DFT results

compound  symmetry  system  functional  remark  result
Os2Al3  I4/mmm  free-standing 0.71 nm thick (001) film, 5 atomic layers, both faces Al-terminated and cut 1.26 Å above the next Os layer, 300 K, current along [010]  PBEsol + non-self-consistent spin-orbit coupling on rescaled r²SCAN geometries  not checked against measurements  ballistic conductance per width (Fermi level shifted by -0.2 eV) 7.51 G₀/nm; ballistic conductance per width (Fermi level shifted by -0.1 eV) 5.99 G₀/nm; ballistic conductance per width (Fermi level shifted by +0.1 eV) 4.14 G₀/nm; ballistic conductance per width (Fermi level shifted by +0.2 eV) 3.89 G₀/nm
amorphous In-Zn mixed oxide with a molar In-to-Zn ratio of 2:1  -  In atom (bonded to 6 O; 2.75 Å from the defect) at interstitial H (charge -1; as a hydroxyl; nearest metals Zn at 2.4 Å, In at 2.5 Å, Zn at 2.6 Å, In at 2.8 Å and In at 3.1 Å)  r2SCAN meta-GGA  such values missed their lab check, which had only other elements; a learned potential made the glass; metals trap two of the electrons, and in HSE06 such forms are almost never as stable as charge +1; includes a lasting rearrangement of the glass; the sign means little, as η is near 1  quadrupole coupling C_Q of ¹¹⁵In -152 MHz; field-gradient asymmetry η 0.97
hydroxylated hexagonal (wurtzite) ZnO(10-10) with terminal OH at 3.0, bridging OH at 3.0 and H2O at 3.0 per nm²  -  F atom (in F6Mo; bonded to Mo; one of 3 alike) of reacted MoF6 (turned into F6MoO (with O from the slab, on Zn)), coverage 0.75 per nm²  PBEsol ΔSCF on r²SCAN+rVV10 geometries  its lab check passed, but had no case like this; other products may be lower  core-level F 1s binding energy (from the vacuum level of the adsorbate-free surface, calibrated to one measured line) 689.16 eV
reaction CH2CH* → C2H2* + H* on Si-terminated ZrSi2(021) (axes c < a < b)  -  -  rev-vdW-DF2  -  C-H distance in the transition state (breaking bond) 1.58 Å; magnitude of the transition state's imaginary frequency (rigid slab) 872 cm-1; net Bader charge on the adsorbate in the transition state -1.59 e; zero-point correction to the forward barrier -0.18 eV
cubic Y2O3  Ia-3, no. 206  Ni incorporated on the Y sublattice, charge -2, spin 1/2, on the Y site with 6 O at a mean 2.28 Å, about C1 symmetry, nucleus: O with 1 Ni at 2.01 Å and 3 Y at 2.21 to 2.31 Å, 2.01 Å from the atom with the most spin  DD-PBE0 on HSE06 geometries  -  isotropic ¹⁷O hyperfine coupling a -0.29 MHz; axial ¹⁷O hyperfine coupling b (A∥ = a + 2b) -3.12 MHz; quadrupole coupling eQVzz/h of ¹⁷O -2.83 MHz; net spin on the atom (in its Voronoi cell) 0.008 electrons
wurtzite GaN  P63mc  Be on Ga's site next to Mn on Ga's site, charge -1, spin 2, about Cs symmetry, nucleus: Ga with 4 N at 1.93 to 1.95 Å, 3.19 Å from the atom with the most spin, mean of 2 alike  r²SCAN on HSE06 geometries  -  quadrupole coupling eQVzz/h of ⁶⁹Ga -5.68 MHz; net spin on the atom (in its Voronoi cell) 0.011 electrons
tungsten silicide WSi2  I4/mmm, no. 139  He bound to the W vacancy, He next to 10 Si and 4 W  r2SCAN meta-GGA  -  vibrational energy ħω of He in the fixed host (lowest of three modes) 69 meV; vibrational energy ħω of He in the fixed host (middle of three modes) 69 meV; vibrational energy ħω of He in the fixed host (highest of three modes) 79 meV
clean NiSi(010) surface (indexed in Pnma with b as the shortest axis)  -  C atom (bonded to 3 H and B, and to Ni of the surface) of intact adsorbed BMe3, coverage 0.89 per nm²  PBEsol ΔSCF on r²SCAN+rVV10 geometries  not checked against measurements; the thin slab distorts; the surface is metastable, as it has a lower form  core-level C 1s binding-energy shift (relative to C bonded to 3 H and B in gaseous BMe3, after adding the adsorbate-free surface's work function) -1.11 eV
an extra Ti atom in amorphous HfO2  -  charge +2, mean over cells' lowest sites  r2SCAN meta-GGA  this method missed its lab check; a learned potential made the glass; an electronic state is unsure  distance from Ti to its nearest atom 1.95 Å
atomic F (one atom) on free-standing graphene with a single-ring hexavacancy lined by 6 N atoms in place of its rim carbons  -  -  RPBE-D3(0) on r²SCAN+rVV10 geometries  r2SCAN+rVV10 missed the one such barrier measured; partly strain, at r2SCAN+rVV10's lattice constant  barrier to pass through the sheet from where it lands 0.59 eV; energy relative to the free atom (at the transition state for passing through) -0.90 eV; energy relative to ½ F2 (at the transition state for passing through) 0.07 eV; energy relative to an adatom on the pristine sheet (at the transition state for passing through) 0.63 eV
short-circuited TiB2(0001)/Ga0.67Sc0.33N(0001)/TiB2(0001) capacitor with a wurtzite film and Ti-terminated electrodes  -  8 cation planes thick, ordered alloy with zigzag chains of the rarer cation, AlB2-type TiB2 strained to fit the film, single domain  PBEsol on r²SCAN+rVV10 geometries  not checked against measurements; the electrode is strained by up to 5.3%; an interface reacted; rough, as the potential in the film isn't linear  out-of-plane electric field in the film (negative if it opposes the polarization) 1.9 MV/cm
cubic Dy2O3  -  Se incorporated on the O sublattice  r2SCAN meta-GGA  -  distance from the Se atom to its nearest neighbour, O (charge +6) 1.72 Å; displacement of the Se atom from the lattice site (charge +6) 2.40 Å; distance from the Se atom to its nearest neighbour, O (charge +4) 1.79 Å; displacement of the Se atom from the lattice site (charge +4) 2.03 Å; distance from the Se atom to its nearest neighbour, O (charge +2) 1.89 Å; displacement of the Se atom from the lattice site (charge +2) 1.35 Å